Formula & Space group & System & Method & Quadrupole splitting (Au) [mm/s] \\
\hline
Au2AgSn & Fm-3m & 197Au Mössbauer spectrum & r²SCAN & 0.00 \\
cubic NiAuBi & F$\bar{4}$3m, #216 & 197Au Mössbauer spectrum & r²SCAN & 0.00 \\